At the GGA-PBEsol level, tetragonal NaCu2VSe4 (sodium copper vanadium selenide) (space group P-42m, no. 111) (remark: doubtful) shows an electron effective mass of 2.47 m_0.
According to r²SCAN, tetragonal La2Hf2O5Se2 (space group I4/mmm, no. 139) ((001) plane strained biaxially by -1.5%) has an electron effective mass of 0.56 m_0.
At the rVV10 level, monoclinic C2N2O6S2 (space group C2/c, no. 15) (pressure: 1.5 GPa) shows an electron effective mass of 2.69 m_0.
According to HSE, 3R-CuInO2 has an electron effective mass of 0.46 m_0.
According to HSE06+D3(BJ), monoclinic C10H10Br4N2Pt (space group C2/m, no. 12) (with the lattice vectors of C10H10Cl4N2Pt) has an electron effective mass of 2.10 m_0.
At the HSE level, tetragonal NaHg2GaS4 (sodium mercury gallium sulfide) (space group I-42m, no. 121) ((001) plane strained biaxially by +1.5%) shows an electron effective mass of 0.16 m_0.
According to r2SCAN+D3(BJ), triclinic C2H6N10O2 (space group P-1, no. 2) (remark: doubtful: two programs disagree under rVV10) has an electron effective mass of 4.51 m_0.
According to r²SCAN, tetragonal Ca5Bi2OSe (space group P4/mmm, no. 123) has an electron effective mass of 0.25 m_0.